tetragonal ZrCoIn5 [#123]; r2SCAN meta-GGA; average volume per atom: 20.8 A^3/atom
monoclinic Cs2RbLaCl6 [#12]; r2SCAN+rVV10; theoretical energy gap: 5.44 eV
orthorhombic MnMoN2 [#57]; r2SCAN meta-GGA; energy separation to the next valence band of the same spin: 0.00 eV
monoclinic PHF4 [#14]; r2SCAN+rVV10; average volume per atom: 11.8 A^3/atom
orthorhombic LaBi3O4I4 [#38]; r2SCAN+rVV10; average volume per atom: 25.0 A^3/atom
monoclinic Hg2SICl [#12]; r2SCAN meta-GGA; r2SCAN band gap before spin-orbit correction: 1.49 eV
rhombohedral Bi2AlCrO6 [#146]; r2SCAN+U shifted to the HSE06 gap; static refractive index n(0): 2.35; ion-clamped dielectric constant: 5.53; index of refraction at 589 nm: 2.43; double refraction at long wavelengths: 0.044; birefringence Δn at 589 nm: 0.054; Abbe number: 23
orthorhombic Ti4VB6 [#65]; r2SCAN meta-GGA; B0: 231 GPa